Calculated properties

At the GGA-PBEsol level, tantalum molybdenum carbide (Ta₄MoC₄) (I4/m) shows a C33 of 723.3 GPa, a C44 of 157.2 GPa, a polycrystalline Poisson's ratio ν (Hill average) of 0.225, a longitudinal acoustic velocity (polycrystalline average) of 6.444 km/s, a transverse acoustic velocity v_T in polycrystalline form of 3.838 km/s and a Debye temperature from elastic constants of 557.1 K.

According to GGA-PBEsol, K₂CdSiSe₄ (I-42m) has a C33 of 74.99 GPa, a C44 of 8.73 GPa, a polycrystalline Poisson's ratio ν (Hill average) of 0.282, a longitudinal acoustic velocity (polycrystalline average) of 3.115 km/s, a transverse acoustic velocity v_T in polycrystalline form of 1.715 km/s and a Debye temperature from elastic constants of 191.2 K.

At the GFN1-xTB (tight binding) level, Ge₄SnC₃ (P3m1) shows a C33 of 244.5 GPa, a C44 of 32.71 GPa, a polycrystalline Poisson's ratio ν (Hill average) of 0.318, a longitudinal acoustic velocity (polycrystalline average) of 5.383 km/s, a transverse acoustic velocity v_T in polycrystalline form of 2.779 km/s and a Debye temperature from elastic constants of 367.7 K.

According to HSE, intermetallic CaZn₂Sn (Fm-3m) has a C33 of 59.59 GPa, a C44 of 5.20 GPa and a polycrystalline Poisson's ratio ν (Hill average) of 0.444.

According to GGA-PBEsol, intermetallic Zr₃Pt₂ (P-3m1) has a C33 of 135.1 GPa, a C44 of 21.35 GPa and a polycrystalline Poisson's ratio ν (Hill average) of 0.469.

According to GGA-PBEsol, Ga4AlSb4As (I-4m2) has a C33 of 82.56 GPa, a C44 of 39.25 GPa, a polycrystalline Poisson's ratio ν (Hill average) of 0.255, an empirical Vickers hardness estimate of 4.776 GPa, a longitudinal acoustic velocity (polycrystalline average) of 4.280 km/s and a transverse acoustic velocity v_T in polycrystalline form of 2.455 km/s.

At the GGA-PBEsol level, Li₂CuPS₄ (I-4) shows a C33 of 61.64 GPa, a C44 of 30.13 GPa, a frequency of the highest optical mode at Γ in the computed cell of 505.4 cm⁻¹, a polycrystalline Poisson's ratio ν (Hill average) of 0.325, a longitudinal acoustic velocity (polycrystalline average) of 5.243 km/s and a transverse acoustic velocity v_T in polycrystalline form of 2.669 km/s.

According to r²SCAN, Lu2RhNi (P4/mmm) has a C33 of 178.5 GPa, a C44 of 50.20 GPa, a polycrystalline Poisson's ratio ν (Hill average) of 0.317, a longitudinal acoustic velocity (polycrystalline average) of 3.926 km/s, a transverse acoustic velocity v_T in polycrystalline form of 2.031 km/s and a Debye temperature from elastic constants of 257.9 K.